Sc₄C₃ in I4̄3d by r2SCAN+rVV10 => energy of formation -0.7 eV per atom